[TM] Nb₃Se₂ (I4/mmm, tetragonal): density of states within about 0.2 eV of the Fermi level = 0.428 states/eV per atom
[hybrid DFT (HSE06)] MgAu₂Ga(101̄0) slab (P6₃/mmc, hexagonal), 3.8 Å film (remark: doubtful): density of states within about 0.2 eV of the Fermi level = 0.295 states/eV per atom
[DFT (r2SCAN)] Ag₄Al₃ (R3̄m, rhombohedral): density of states within about 0.2 eV of the Fermi level = 0.241 states/eV per atom
[vdW-DF-C09] V2Cr2GaSe8 (Imm2), (110) surface, 15.1 Å film: density of states within about 0.2 eV of the Fermi level = 0.304 states/eV per atom, spin polarisation near the Fermi level = 90.69 %, largest spin moment on one atom = 2.902 μB
[DFT-PBEsol] Ru₃Ir₂Ni(112̄0) slab (P3m1, trigonal), 4.0 Å film: density of states within about 0.2 eV of the Fermi level = 1.788 states/eV per atom
[DFT (LDA)] LaNi₂SnP(100) slab (P4/nmm, tetragonal), 6.4 Å film: density of states within about 0.2 eV of the Fermi level = 0.610 states/eV per atom
[r2SCAN+SOC] RuIr3 (Pm-3m), (111) surface, 6.6 Å film: density of states within about 0.2 eV of the Fermi level = 1.229 states/eV per atom
[DFT-PBEsol] Pt₄GaSn (P4/mmm, tetragonal): density of states within about 0.2 eV of the Fermi level = 0.351 states/eV per atom, shear modulus (Hill average) = 37.65 GPa, Young's modulus (Hill average) = 105.6 GPa, elastic constant C11 = 214.7 GPa, elastic constant C12 = 195.7 GPa, elastic constant C13 = 157.9 GPa
[DFT (r2SCAN)] CoPt₃Ni₂(100) slab (C2/m, monoclinic), 12.9 Å film: density of states within about 0.2 eV of the Fermi level = 0.868 states/eV per atom, spin polarisation near the Fermi level = -56.31 %, largest spin moment on one atom = 2.190 μB
[r2SCAN+rVV10] Ni₅Al₃(100) slab (Pbam, orthorhombic), 7.4 Å film: density of states within about 0.2 eV of the Fermi level = 0.568 states/eV per atom
[DFT (r2SCAN)] Ta₃W₅(110) slab (P4/mmm, tetragonal), 9.0 Å film (remark: doubtful): density of states within about 0.2 eV of the Fermi level = 0.650 states/eV per atom
[BEEF-vdW] Sr₂PtSn₆(0001) slab (P3̄m1, trigonal), 18.0 Å film (remark: doubtful: the cells may differ in a second way, such as a distortion that only some of them made, so their differences needn't come from the stated change): density of states within about 0.2 eV of the Fermi level = 0.600 states/eV per atom
[DFT (r2SCAN)] Ag₄CuIn(010) slab (Amm2, orthorhombic), 8.8 Å film (remark: doubtful): density of states within about 0.2 eV of the Fermi level = 0.378 states/eV per atom
[DFT (r2SCAN)] Mn₂FeB₂ (P4/mbm, tetragonal): density of states within about 0.2 eV of the Fermi level = 0.494 states/eV per atom, spin polarisation near the Fermi level = 40.84 %, largest spin moment on one atom = 2.452 μB
[DFT (r2SCAN)] Ba₃O₂(110) slab (I4₁md, tetragonal), 5.5 Å film: density of states within about 0.2 eV of the Fermi level = 0.530 states/eV per atom
[DFT (LDA)] Au₃Zn(112̄0) slab (P6̄m2, hexagonal), 7.3 Å film: density of states within about 0.2 eV of the Fermi level = 0.297 states/eV per atom
[mBEEF] TaSiP(100) slab (P4/nmm, tetragonal), 5.1 Å film: density of states within about 0.2 eV of the Fermi level = 0.798 states/eV per atom
[DFT-PBEsol] Sr₂MgZn(110) slab (Fm3̄m, cubic), 5.6 Å film (remark: doubtful): density of states within about 0.2 eV of the Fermi level = 0.756 states/eV per atom
[DFT (r2SCAN)] Sc₃Se, slab model of the (001) surface, about 8 Å thick, with In for the outermost Sc: density of states within about 0.2 eV of the Fermi level = 0.687 states/eV per atom
[MVS] TiVW(100) slab (P4/nmm, tetragonal), 10.8 Å film: density of states within about 0.2 eV of the Fermi level = 1.124 states/eV per atom
[r2SCAN+rVV10] IrNi₂Sb₆(101̄1) slab (P3̄1m, trigonal), 11.3 Å film: density of states within about 0.2 eV of the Fermi level = 0.415 states/eV per atom
[N12] MgMnAu₂, slab model of the (110) surface, about 9 Å thick, with Cd for the outermost Mg: density of states within about 0.2 eV of the Fermi level = 0.571 states/eV per atom, largest spin moment on one atom = 3.798 μB
[DFT (r2SCAN)] La₄YSe₅(110) slab (I4/mmm, tetragonal), 11.9 Å film: density of states within about 0.2 eV of the Fermi level = 0.629 states/eV per atom
[vdW-DF] VSn₂S₅Se (Cm, monoclinic), 2D slab, 1 layer: density of states within about 0.2 eV of the Fermi level = 0.288 states/eV per atom, spin polarisation near the Fermi level = 84.65 %, largest spin moment on one atom = 1.082 μB